Crystal	System	Theory	Remark	Shortest Ni-O distance from the solute [Å]	Shortest Ni-Al distance from the solute [Å]	Shortest Ni-Ru distance from the solute [Å]	Bader charge of the Ni solute [e]	Hirshfeld magnetic moment of the Ni solute [μB]	Voronoi volume of the Ni solute [Å³]
nickel substituted for ruthenium at the coincidence interface of RuAl(110) and oxygen-terminated alpha-quartz SiO2(0001)	most stable site, solute coverage 1 atom per 1.26 nm², 10:6 coincidence cell, 0° rotation, SiO2 strained 1.1% and -1%	r2SCAN	an idealized interface, with no sites tried inside the SiO2; the partner has distorted; the host has moments that may be an artifact; the interface was relaxed in a higher electronic state	1.98	2.43	2.48	-0.59	0.11	15.1